Computed values

amorphous In-Zn mixed oxide with a molar In-to-Zn ratio of 2:1, O atom (bonded to 3 In and 1 Zn; 3.48 Å from the defect) at interstitial H (charge -1; as a hydroxyl; nearest metals In at 2.5 Å, Zn at 2.5 Å, In at 2.6 Å, In at 2.7 Å and In at 3.0 Å); r²SCAN (remark: such values missed their lab check; a learned potential made the glass; it may ionize in a larger cell; metals trap two of the electrons, and in HSE06 such forms are almost never as stable as charge +1; the sign means little, as η is near 1); oxygen-17 quadrupolar coupling C_Q -2.83 MHz; EFG asymmetry parameter η 0.96
amorphous Ga-Zn oxide (Ga:Zn = 1:1), O atom (bonded to 1 Ga and 3 Zn; 3.33 Å from the defect) at interstitial H (charge +1; as a hydroxyl; nearest metals Zn at 2.4 Å, Zn at 2.5 Å, Zn at 2.5 Å, Ga at 3.0 Å and Zn at 3.0 Å); r²SCAN (remark: such values missed their lab check; a learned potential made the glass); oxygen-17 quadrupolar coupling C_Q 3.30 MHz; EFG asymmetry parameter η 0.27
InGaZnO4 (amorphous, low density, 5.24 g/cm³), O atom (bonded to 1 In and 2 Ga; 2.92 Å from the defect) at an O vacancy with one H 2.1 Å away (charge -1; as H on metal; the missing O was bonded to 2 Ga and 1 Zn; the metals nearest to the vacant site are Ga at 1.4 Å, Ga at 1.4 Å, Zn at 1.9 Å, Ga at 3.8 Å and In at 3.8 Å); LAK on r2SCAN geometries (remark: such values missed their lab check; a learned potential made the glass; metals trap two of the electrons, and in HSE06 such forms are almost never as stable as charge +1); oxygen-17 quadrupolar coupling C_Q 5.44 MHz
amorphous Ga-Zn mixed oxide with a molar Ga-to-Zn ratio of 2:1, O atom (bonded to 2 Ga and 1 Zn; 2.93 Å from the defect) at interstitial H (charge +1; as a hydroxyl; nearest metals Ga at 2.3 Å, Zn at 2.6 Å, Zn at 2.6 Å, Ga at 3.1 Å and Zn at 3.1 Å); LAK on r2SCAN geometries (remark: such values missed their lab check; a learned potential made the glass); oxygen-17 quadrupolar coupling C_Q 6.18 MHz
amorphous In-Ga oxide (In:Ga = 1:5), O atom (bonded to 3 Ga; 3.61 Å from the defect) at an O vacancy (charge 0; the missing O was bonded to 1 In and 2 Ga; nearest metals In at 1.8 Å, Ga at 1.8 Å, Ga at 3.0 Å, Ga at 3.1 Å and Ga at 3.5 Å); r²SCAN (remark: such values missed their lab check; a learned potential made the glass); oxygen-17 quadrupolar coupling C_Q 5.49 MHz; EFG asymmetry parameter η 0.50
amorphous mixed oxide of indium, gallium and zinc in the atomic proportions 1:3:6, O atom (bonded to 4 Zn; 3.57 Å from the defect) at an O vacancy (charge 0; the missing O was bonded to 1 Ga and 3 Zn; nearest metals Zn at 1.7 Å, Zn at 1.7 Å, Zn at 1.9 Å, Ga at 2.1 Å and Ga at 3.3 Å); LAK on r2SCAN geometries (remark: such values missed their lab check; a learned potential made the glass); oxygen-17 quadrupolar coupling C_Q -1.33 MHz
amorphous Ga-Zn oxide (Ga:Zn = 5:1), O atom (bonded to 3 Ga at 1.88 to 1.89 Å) (the lower in coupling of 2 such), defect-free, quenched sample 6; r²SCAN (remark: such values missed their lab check; a learned potential made the glass); oxygen-17 quadrupolar coupling C_Q 5.66 MHz; EFG asymmetry parameter η 0.17
amorphous In-Ga-Zn oxide (In:Ga:Zn = 1:4:1), O atom (bonded to 3 Ga; 3.44 Å from the defect) at interstitial H (charge -1; as H on metal; nearest metals Zn at 1.7 Å, Zn at 1.7 Å, Ga at 2.6 Å, Ga at 3.1 Å and In at 3.3 Å); HSE06 on r2SCAN geometries (remark: such values missed their lab check; a learned potential made the glass; usually not the lowest form at this charge); oxygen-17 quadrupolar coupling C_Q 6.41 MHz
amorphous mixed oxide of indium, gallium and zinc in the atomic proportions 3:1:1, O atom (bonded to 4 In; 3.52 Å from the defect) at interstitial H (charge -1; as H on metal; nearest metals Zn at 1.9 Å, In at 1.9 Å, In at 2.1 Å, In at 3.1 Å and In at 3.2 Å); r²SCAN (remark: such values missed their lab check; a learned potential made the glass; usually not the lowest form at this charge; includes a lasting rearrangement of the glass); oxygen-17 quadrupolar coupling C_Q 2.36 MHz; EFG asymmetry parameter η 0.10
amorphous In-Zn mixed oxide with a molar In-to-Zn ratio of 1:1, O atom (bonded to 2 In and 2 Zn; 2.50 Å from the defect) at an O vacancy holding two H (charge 0; as two H on metals; the missing O was bonded to 3 In and 1 Zn; nearest metals Zn at 1.9 Å, In at 2.1 Å, In at 2.2 Å, In at 2.8 Å and In at 3.0 Å); LAK on r2SCAN geometries (remark: such values missed their lab check; a learned potential made the glass; the sign means little, as η is near 1); oxygen-17 quadrupolar coupling C_Q 1.99 MHz
amorphous Ga-Zn mixed oxide with a molar Ga-to-Zn ratio of 1:2, O atom (bonded to 1 Ga and 2 Zn; 2.88 Å from the defect) at interstitial H (charge -1; as H on metal; nearest metals Zn at 1.6 Å, Zn at 1.7 Å, Ga at 2.5 Å, Zn at 2.9 Å and Zn at 2.9 Å); HSE06 on r2SCAN geometries (remark: such values missed their lab check; a learned potential made the glass; usually not the lowest form at this charge; includes a lasting rearrangement of the glass); oxygen-17 quadrupolar coupling C_Q 4.86 MHz
amorphous Ga-Zn mixed oxide with a molar Ga-to-Zn ratio of 1:5, O atom (bonded to 1 Ga and 3 Zn; 3.01 Å from the defect) at interstitial H (charge -1; as H on metal; nearest metals Zn at 1.6 Å, Zn at 1.7 Å, Zn at 2.7 Å, Zn at 2.9 Å and Zn at 3.0 Å); HSE06 on r2SCAN geometries (remark: such values missed their lab check; a learned potential made the glass; usually not the lowest form at this charge; includes a lasting rearrangement of the glass); oxygen-17 quadrupolar coupling C_Q -2.78 MHz
amorphous mixed oxide of indium, gallium and zinc in the atomic proportions 3:2:1, O atom (of a hydroxyl; neighbours Zn at 2.04 Å (which has 5 O), Zn at 2.15 Å (3 O), In at 2.51 Å (6 O); H at 0.993 Å; 0.99 Å from the defect) at interstitial H (charge -1; as a hydroxyl; nearest metals Zn at 2.2 Å, Zn at 2.4 Å, Zn at 2.5 Å, In at 3.0 Å and In at 3.1 Å); HSE06 on r2SCAN geometries (remark: such values missed their lab check; a learned potential made the glass; the structure isn't a minimum in HSE06; it may ionize in a larger cell; metals trap two of the electrons, and in HSE06 such forms are almost never as stable as charge +1); oxygen-17 quadrupolar coupling C_Q -4.52 MHz; EFG asymmetry parameter η 0.51
amorphous In-Zn mixed oxide with a molar In-to-Zn ratio of 1:2, O atom (bonded to 1 In and 3 Zn; 2.92 Å from the defect) at interstitial H (charge -1; as a hydroxyl; nearest metals Zn at 2.5 Å, Zn at 2.5 Å, In at 2.7 Å, In at 2.9 Å and Zn at 3.0 Å); r²SCAN (remark: such values missed their lab check; a learned potential made the glass; it may ionize in a larger cell; metals trap two of the electrons, and in HSE06 such forms are almost never as stable as charge +1; includes a lasting rearrangement of the glass); oxygen-17 quadrupolar coupling C_Q 3.11 MHz; EFG asymmetry parameter η 0.89
amorphous In-Ga oxide (In:Ga = 1:2), O atom (bonded to 2 In and 1 Ga; 3.81 Å from the defect) at interstitial H (charge -1; as a hydroxyl; nearest metals Ga at 2.5 Å, In at 2.7 Å, Ga at 2.8 Å, Ga at 3.0 Å and In at 3.1 Å); HSE06 on r2SCAN geometries (remark: such values missed their lab check; a learned potential made the glass; metals trap two of the electrons, and in HSE06 such forms are almost never as stable as charge +1); oxygen-17 quadrupolar coupling C_Q 5.53 MHz
amorphous In-Ga mixed oxide with a molar In-to-Ga ratio of 2:1, O atom (bonded to 3 In and 1 Ga; 3.67 Å from the defect) at an O vacancy holding one H (charge +1; as H on metal; the missing O was bonded to 4 In; nearest metals In at 2.2 Å, In at 2.2 Å, In at 2.4 Å, In at 2.6 Å and In at 3.6 Å); LAK on r2SCAN geometries (remark: such values missed their lab check; a learned potential made the glass); oxygen-17 quadrupolar coupling C_Q -1.49 MHz